Calculated properties

[rev-vdW-DF2] C incorporated interstitially just under the mixed Co–Si termination of CoSi(100), most stable subsurface site at depths of 2.15 to 4.3 Å, 1.3 C per nm² (remark: this method missed its lab check on pure metals): energy with respect to surface-adsorbed C = 2.10 eV
[r2SCAN ΔSCF on r2SCAN+rVV10 geometries] bare NiSi(010), in the setting Pnma, whose b is the shortest axis, surface Si atom (bonded to 4 Ni and Si, and to C of the adsorbate; 0.2 Å above the adsorbate-free surface's top heavy atom) beside reacted AlMe2(OiPr) (split into C4H10AlO (on Ni and Si) and CH3 (on Si)), coverage 0.44 per nm² (remark: its lab check passed, but had no case like this; the thin slab distorts; the surface is metastable, as it has a lower form; other products may be lower): Si 2p3/2 XPS peak position on a Fermi-referenced binding-energy scale calibrated with one measured line = 99.32 eV, Si 2p3/2 CLS relative to the substrate component = -0.25 eV, initial-state contribution to the Si 2p3/2 core-level shift relative to the substrate peak = -0.36 eV, final-state (screening) contribution to the Si 2p3/2 binding energy shift from the substrate line = 0.11 eV
[PBEsol on HSE06 geometries] silicon (Si), vanadium substitutional, charge -1, spin 1, about Td symmetry, nucleus: Si with 3 Si at 2.34 Å and 1 V at 2.45 Å, 2.45 Å from the atom with the most spin, mean of 4 alike (remark: the isotropic part lacks core polarization): A_iso(²⁹Si) = 37.3 MHz, A_dip(²⁹Si) (A∥ = A_iso + 2A_dip) = 1.97 MHz
[ωB97M-V//ωB97X-D3(BJ)] gaseous Zr(NEtMe)⁻, anion of: (ethylmethylamido)zirconium: ground-state multiplicity = 3
[DD-RSH-CAM] α-SnO in P4/nmm, interstitial F (remark: an unsure finite-size correction; a lower state may be missing; the host's gap may be too wide; this method missed its lab check): (−/+) defect level above the top of the valence band = 0.36 eV, (−/+) defect level below the bottom of the conduction band = 0.14 eV
[harmonic transition-state theory on RPBE//rev-vdW-DF2] N2_ad → 2 N_ad on Rh(111) with a preadsorbed Cl layer of 7.0 atoms nm⁻², surface cell area 1.01 nm² (remark: the layer rearranges into a higher form than its reference, and a lower one may exist): log10 k_fwd (s⁻¹) at 200 °C = -33.1, log10 k_fwd (s⁻¹) at 300 °C = -25.7, log10 k_fwd (s⁻¹) at 400 °C = -20.6, log10 of the backward rate constant in site⁻¹ s⁻¹ at 300 °C and unit coverages = -4.6, log10(sr) at 300 °C, with sr the reactive sticking coefficient without blocking by the layer = -39.3
[optB88-vdW//r2SCAN+rVV10] W (110), bare, pentakis(dimethylamido)tantalum adsorbed on a full inhibitor layer of aniline (bound by aniline → C6H6N* + ½ H2; 2.0 per nm²), 1.48 nm² supercell (remark: not checked against measurements): adsorption energy of the intact molecule, negative when bound = -1.27 eV
[ωB97M-V//ωB97X-D3(BJ)] the gas-phase dissociative ionization e⁻ + IrCp(CO)(NMe3) → IrCp(CO) + NMe3⁺ + 2 e⁻ (remark: not checked against measurements; a ground state's spin is unsure): thermochemical reaction threshold ΔE(0 K) = 9.47 eV
[rev-vdW-DF2] tetragonal PdO in P42/mmc: maximum phonon frequency without non-analytical term correction (NAC) = 618 cm-1, zero-point energy = 0.063 eV/atom, molar vibrational entropy at 298 K (per mole of formula units) = 42.7 J/(mol K)
[G0W0 from r2SCAN + r2SCAN relaxation energies] magnesium aluminate spinel in Fd-3m, no. 227, C_O (remark: an unsure finite-size correction; the host's gap may be too narrow; not converged with the cell's size; not checked against measurements): (3+/4+) defect level above the top of the valence band = 2.83 eV
[LC-ωPBE-D3(BJ)/SMD//B3LYP-D4 with no outer waters] formation of [WO3(H3SiO4)]⁻ and H2O from [WO3(OH)]⁻ and H4SiO4 in aqueous media, ligand, in any protonation state: silicate (remark: not checked against measurements, and ωB97M-V/SMD's mean absolute error on binding constants is 8.1 log units): log_10 K (25 °C) = 1.3
[DFT (PBEsol)] Mo Σ7 (321)[-111] symmetric tilt GB (bcc) containing Ti, 0.93 nm² per solute atom (remark: the same calculation in r2SCAN missed its lab check): impurity segregation energy from substitutional solution in bulk molybdenum, energetically most favourable site (negative if bound) = 0.04 eV
[ωB97M-V//ωB97X-D3(BJ)] the gas-phase dissociative electron attachment e⁻ + SnO2 → SnO + O⁻ (remark: not checked against measurements): thermochemical reaction threshold ΔE(0 K) = 0.81 eV
[transition-state theory on r2SCAN+rVV10] methyl-functionalized amorphous SiO2 (model of SiOCH) with 2.8 Si-CH3/nm² and 1.4 OH/nm², reaction O-[C3H9Si]* + SiH2(NEt2)2 → O-SiH2(NEt2)* + [C3H9Si]NEt2 (SiH2(NEt2)2 = bis(diethylamino)silane) at a full inhibitor layer of (dimethylamino)trimethylsilane (bound by SiMe3(NMe2) + H* → SiC3H9* + C2H7N; 0.7 per nm²), in-plane cell area 1.45 nm², pressure of the gas 10 Pa (remark: not checked against measurements; an unconfirmed saddle; one patch of a glass that a learned potential made; the slab may have a lower form; with estimated vibrations): log10(net TOF / s⁻¹) at 150 °C, without competing reactions = -17.4, log10(net TOF / s⁻¹) at 250 °C, without competing reactions = -14.7, log10(net TOF / s⁻¹) at 350 °C, without competing reactions = -12.9
[rev-vdW-DF2] loss of one H atom from adsorbed CHNH to the Ru(10-15) surface, leaving CNH* and H* (remark: this method missed its lab check): forward activation barrier from the adsorbed reactant = 0.14 eV
[r2SCAN+rVV10] unsupported (101) nanosheet comprising 12 cationic layers of orthorhombic Pca21-Hf0.5Zr0.5O2, polar direction c, Hf/Zr/Hf/Zr plane sequence, 1×2 slab cell, O²⁻ addition (positive face) and removal (negative face), 1 of each per 74 Å² cell (remark: not checked against measurements): avg. cation Bader charge, cation layer no. 7 from positive polar face = 2.67 e, avg. cation Bader charge, cation layer no. 8 from positive polar face = 2.67 e, avg. cation Bader charge, cation layer no. 9 from positive polar face = 2.67 e, avg. cation Bader charge, cation layer no. 10 from positive polar face = 2.67 e, avg. cation Bader charge, cation layer no. 11 from positive polar face = 2.66 e, avg. cation Bader charge, cation layer no. 12 from positive polar face = 2.59 e